Computed values

| crystal | case | functional | result |
|---|---|---|---|
| 4H-silicon carbide | V_Si, 4H polytype, charge -3, spin 1/2, on the quasi-cubic site of Si, about Cs symmetry, nucleus: C with 4 Si at 1.88 to 1.91 Å, 2.91 Å from the atom with the most spin, mean of 2 alike | r2SCAN on HSE06 geometries | Voronoi spin population of the atom 0.040 electrons |
| silicon-I | nearest-neighbor Hᵢ–Cᵢ pair, charge 0, spin 1/2, about C1 symmetry, nucleus: C with 1 H at 1.10 Å and 3 Si at 1.84 to 1.91 Å, part of the defect, 1.84 Å from the atom with the most spin | HSE06 | Voronoi spin population of the atom 0.018 electrons; s-orbital spin population in the atom's PAW sphere 0.001 electrons; p contribution to the site's PAW-sphere spin magnetisation 0.007 electrons |